Calculated properties

formula  system  theory  remark  result
amorphous 1:1:4 indium-gallium-zinc oxide  Zn atom (with a share of the trapped electrons; neighbours O at 1.94 and 2.06 Å; nearest metal Zn at 2.50 Å; 1.07 Å from the defect) at an O vacancy with one H 2.9 Å away (charge -1; as H on metal; the missing O was bonded to 4 Zn; the metals nearest to the vacant site are Zn at 1.1 Å, Zn at 1.6 Å, Zn at 2.2 Å, Zn at 3.2 Å and Zn at 3.3 Å)  LAK ΔSCF on r²SCAN geometries  not checked against measurements; a learned potential made the glass; metals trap two of the electrons, and in HSE06 such forms are almost never as stable as charge +1; includes a lasting rearrangement of the glass; without the cell's charged background, about 0.2 eV higher per unit of positive charge  Zn 2p chemical shift in binding energy, referenced to the average of all Zn sites in the defect-free film 0.37 eV
amorphous In-Zn oxide (In:Zn = 1:3)  Zn atom (neighbours O at 1.94, 1.97 and 2.20 Å; H at 1.61 Å; nearest metal Zn at 2.76 Å; 1.61 Å from the defect) at interstitial H (charge -1; as H on metal; nearest metals Zn at 1.6 Å, In at 1.9 Å, Zn at 2.7 Å, Zn at 3.0 Å and Zn at 3.1 Å)  HSE06 ΔSCF on r²SCAN geometries  not checked against measurements; a learned potential made the glass; usually not the lowest form at this charge; without the cell's charged background, about 0.2 eV higher per unit of positive charge  Zn 2p chemical shift in binding energy, referenced to the average of all Zn sites in the defect-free film 0.32 eV
amorphous In₃GaZn₂O₈ capped with amorphous HfO₂  Zn atom (bonded to 3 O at 1.90 to 2.04 Å and 1 N at 2.01 Å; bonded to the added N; 1.3 Å into the amorphous In3GaZn2O8 from the interface) at an O vacancy with added NH (charge +2; 0.4 Å into the amorphous In3GaZn2O8 from the interface) in a stack  r²SCAN ΔSCF on HSE06 geometries  atoms' shifts narrowly missed their lab check; one small model of the interface; includes a wider rearrangement of the stack; the passivant doesn't stay bonded at the defect; a lower structure may be missing  Zn 2p core-level shift relative to the same atom in the defect-free structure 0.25 eV
amorphous Ga-Zn-O with Ga:Zn = 1:1  Zn atom (neighbours O at 1.91, 1.94 and 2.03 Å; H at 1.64 Å; nearest metal Zn at 2.99 Å; 1.64 Å from the defect) at an O vacancy with one H 4.0 Å away (charge -1; as H on metal; the missing O was bonded to 2 Ga and 2 Zn; the metals nearest to the vacant site are Ga at 1.3 Å, Zn at 1.8 Å, Zn at 2.1 Å, Zn at 3.2 Å and Zn at 3.4 Å)  r²SCAN ΔSCF  not checked against measurements; a learned potential made the glass; metals trap two of the electrons; without the cell's charged background, about 0.2 eV higher per unit of positive charge  Zn 2p chemical shift in binding energy, referenced to the average of all Zn sites in the defect-free film -0.48 eV
amorphous SiO2 on amorphous InGaZnO4  Zn atom (bonded to 3 O at 2.00 to 2.07 Å and 1 S at 2.56 Å; bonded to the added S; 2.7 Å into the amorphous InGaZnO4 from the interface) at an O vacancy with added S (charge 0; 1.5 Å into the amorphous InGaZnO4 from the interface) in a stack  PBEsol ΔSCF on HSE06 geometries  atoms' shifts narrowly missed their lab check; one small model of the interface  Zn 2p core-level shift relative to the same atom in the defect-free structure -0.10 eV; initial-state Zn 2p binding energy shift relative to the same atom in the defect-free structure 0.05 eV; core-hole screening contribution to the Zn 2p shift with respect to the same atom in the absence of the defect -0.15 eV
amorphous In-Zn-O with In:Zn = 1:1  Zn atom (neighbours O at 1.92, 1.96, 2.00 and 2.07 Å; nearest metal Zn at 2.81 Å), defect-free, quenched sample 5  HSE06 ΔSCF on r²SCAN geometries  not checked against measurements; a learned potential made the glass  Zn 2p chemical shift in binding energy, referenced to the average of all Zn sites in the defect-free film -0.17 eV
amorphous 1:4:1 indium-gallium-zinc oxide  Zn atom (neighbours O at 1.90, 2.05, 2.07 and 2.39 Å; H at 1.64 Å; nearest metal Ga at 2.79 Å; 1.64 Å from the defect) at an O vacancy holding one H (charge -1; as H on metal; the missing O was bonded to 3 Ga and 1 Zn; nearest metals Ga at 1.5 Å, Ga at 1.8 Å, Zn at 2.2 Å, Ga at 2.4 Å and Zn at 3.4 Å)  LAK ΔSCF on r²SCAN geometries  not checked against measurements; a learned potential made the glass; it may ionize in a larger cell; metals trap two of the electrons, and in HSE06 such forms are almost never as stable as charge +1; without the cell's charged background, about 0.2 eV higher per unit of positive charge  Zn 2p chemical shift in binding energy, referenced to the average of all Zn sites in the defect-free film -0.15 eV
amorphous Ga-Zn-O with Ga:Zn = 1:5  Zn atom (neighbours O at 1.86 and 1.92 Å; H at 1.67 and 2.10 Å; nearest metal Zn at 2.82 Å; 1.59 Å from the defect) at an O vacancy holding two H (charge 0; as two H on metals; the missing O was bonded to 1 Ga and 3 Zn; nearest metals Zn at 1.6 Å, Ga at 2.0 Å, Zn at 2.2 Å, Zn at 2.3 Å and Ga at 3.3 Å)  LAK ΔSCF on r²SCAN geometries  not checked against measurements; a learned potential made the glass  Zn 2p chemical shift in binding energy, referenced to the average of all Zn sites in the defect-free film 0.64 eV
amorphous 2:3:1 indium-gallium-zinc oxide  metal with a share of the trapped electrons at interstitial H (charge -1; with two electrons trapped on metals)  LAK ΔSCF on r²SCAN geometries  not checked against measurements; a learned potential made the glass; without the cell's charged background, about 0.2 eV higher per unit of positive charge; some sites may ionize in a larger cell; some sites include a lasting rearrangement of the glass; most sites are probably less stable than at charge +1  site-averaged Zn 2p CLS (4 Zn sites, site BE minus mean Zn BE in the defect-free film) -0.46 eV; minimum Zn 2p core-level binding-energy shift over 4 Zn sites (relative to the Zn mean in the defect-free film) -0.75 eV; E_b(Zn 2p, highest of 4 Zn sites) − E_b(Zn 2p, defect-free film mean) 0.14 eV
amorphous Ga-Zn-O with Ga:Zn = 2:1  Zn atom (neighbours O at 1.87, 1.91, 1.94 and 2.14 Å; nearest metal Ga at 2.76 Å), defect-free, quenched sample 4  HSE06 ΔSCF on r²SCAN geometries  not checked against measurements; a learned potential made the glass  Zn 2p chemical shift in binding energy, referenced to the average of all Zn sites in the defect-free film 0.26 eV
cubic In₂O₃  complex formed by W substituting for In and Zn substituting for In, charge +2, on the In site with 6 O at 2.13 to 2.23 Å, atom: Zn with 4 O at 1.96 to 2.15 Å, part of the defect  HSE06 ΔSCF on r²SCAN geometries  such values missed their lab check, which had only other elements  Zn 2p core-level shift with respect to Zn_In in the -1 charge state 1.38 eV
amorphous 3:2:1 indium-gallium-zinc oxide  Zn atom (neighbours O at 1.98, 2.01, 2.04, 2.12 and 2.22 Å; nearest metal In at 3.06 Å), defect-free, quenched sample 6  LAK ΔSCF on r²SCAN geometries  not checked against measurements; a learned potential made the glass  Zn 2p chemical shift in binding energy, referenced to the average of all Zn sites in the defect-free film -0.48 eV
amorphous In-Zn oxide (In:Zn = 1:2)  Zn atom (neighbours O at 1.88, 1.96 and 2.02 Å; H at 1.68 Å; nearest metal Zn at 2.72 Å; 1.68 Å from the defect) at an O vacancy holding two H (charge +2; as one H on metal and a hydroxyl; the missing O was bonded to 1 In and 3 Zn; nearest metals Zn at 1.7 Å, In at 1.9 Å, Zn at 2.2 Å, Zn at 2.7 Å and In at 3.3 Å)  HSE06 ΔSCF on r²SCAN geometries  not checked against measurements; a learned potential made the glass; without the cell's charged background, about 0.2 eV higher per unit of positive charge  Zn 2p chemical shift in binding energy, referenced to the average of all Zn sites in the defect-free film 0.70 eV
amorphous 1:3:2 indium-gallium-zinc oxide  Zn atom (neighbours O at 2.02, 2.03, 2.03 and 2.17 Å; H at 1.83 Å; nearest metal Zn at 2.96 Å; 1.83 Å from the defect) at interstitial H (charge -1; as H on metal; nearest metals Zn at 1.8 Å, In at 2.0 Å, Zn at 2.6 Å, Ga at 2.8 Å and Ga at 2.9 Å)  LAK ΔSCF on r²SCAN geometries  not checked against measurements; a learned potential made the glass; usually not the lowest form at this charge; without the cell's charged background, about 0.2 eV higher per unit of positive charge  Zn 2p chemical shift in binding energy, referenced to the average of all Zn sites in the defect-free film -0.04 eV
amorphous In-Ga-Zn oxide (In:Ga:Zn = 2:1:3)  Zn atom (neighbours O at 1.99, 2.05 and 2.06 Å; H at 1.60 Å; nearest metal Zn at 2.70 Å; 1.6 Å from the defect) at an O vacancy holding two H (charge 0; as two H on metals; the missing O was bonded to 2 In and 2 Zn; nearest metals In at 2.2 Å, In at 2.2 Å, Zn at 2.4 Å, Zn at 3.1 Å and Zn at 3.1 Å)  r²SCAN ΔSCF  not checked against measurements; a learned potential made the glass  Zn 2p chemical shift in binding energy, referenced to the average of all Zn sites in the defect-free film 0.25 eV
amorphous 2:1:2 indium-gallium-zinc oxide  metal with a share of the trapped electrons at interstitial H (charge -1; with two electrons trapped on metals)  LAK ΔSCF on r²SCAN geometries  not checked against measurements; a learned potential made the glass; without the cell's charged background, about 0.2 eV higher per unit of positive charge; most sites may ionize in a larger cell; most sites include a lasting rearrangement of the glass; most sites are probably less stable than at charge +1  site-averaged Zn 2p CLS (13 Zn sites, site BE minus mean Zn BE in the defect-free film) -0.22 eV; minimum Zn 2p core-level binding-energy shift over 13 Zn sites (relative to the Zn mean in the defect-free film) -0.86 eV; E_b(Zn 2p, highest of 13 Zn sites) − E_b(Zn 2p, defect-free film mean) 0.24 eV
amorphous InGaZn₄O₇ capped with amorphous Al₂O₃  Zn atom (bonded to 3 O at 1.88 Å; 2.6 Å from the defect's centre; 2.7 Å into the amorphous InGaZn4O7 from the interface) at an O vacancy (charge +2; 1.4 Å into the amorphous InGaZn4O7 from the interface) in a stack  HSE06 ΔSCF  atoms' shifts narrowly missed their lab check; one small model of the interface  Zn 2p core-level shift relative to the same atom in the defect-free structure 1.12 eV
InGaZnO₄ in the amorphous phase  Zn atom (with a share of the trapped electrons; neighbours O at 1.92, 1.99 and 2.04 Å; nearest metal Zn at 2.47 Å; 1.81 Å from the defect) at an O vacancy with one H 2.7 Å away (charge -1; as H on metal; the missing O was bonded to 1 In and 2 Zn; the metals nearest to the vacant site are Zn at 1.2 Å, Zn at 1.8 Å, In at 2.3 Å, Ga at 2.9 Å and Ga at 2.9 Å)  LAK ΔSCF on r²SCAN geometries  not checked against measurements; a learned potential made the glass; metals trap two of the electrons, and in HSE06 such forms are almost never as stable as charge +1; without the cell's charged background, about 0.2 eV higher per unit of positive charge  Zn 2p chemical shift in binding energy, referenced to the average of all Zn sites in the defect-free film -0.43 eV
amorphous 1:3:6 indium-gallium-zinc oxide  Zn atom (with a share of the trapped electrons; neighbours O at 1.98, 2.04 and 2.18 Å; nearest metal Ga at 2.61 Å; 1.67 Å from the defect) at an O vacancy (charge 0; the missing O was bonded to 1 Ga and 3 Zn; nearest metals Ga at 1.6 Å, Zn at 1.7 Å, Zn at 1.8 Å, Zn at 2.7 Å and Zn at 3.0 Å)  LAK ΔSCF on r²SCAN geometries  not checked against measurements; a learned potential made the glass  Zn 2p chemical shift in binding energy, referenced to the average of all Zn sites in the defect-free film 0.29 eV
amorphous InGaZn₄O₇ capped with amorphous HfO₂  Zn atom (bonded to 2 O at 1.95 to 1.97 Å and 1 Ga at 2.40 Å; 1.6 Å from the defect's centre; 0.6 Å into the amorphous InGaZn4O7 from the interface) at an O vacancy (charge 0; 2.0 Å into the amorphous InGaZn4O7 from the interface) in a stack  PBEsol ΔSCF on HSE06 geometries  atoms' shifts narrowly missed their lab check; one small model of the interface; includes a wider rearrangement of the stack; atoms move off their sites  Zn 2p binding energy shift relative to the average inside the defect-free amorphous InGaZn₄O₇ 0.21 eV; initial-state Zn 2p CLS vs. the mean line of the defect-free a-InGaZn₄O₇ interior 0.83 eV; screening contribution to the Zn 2p binding-energy shift with respect to the average inside the a-InGaZn₄O₇ without the defect -0.62 eV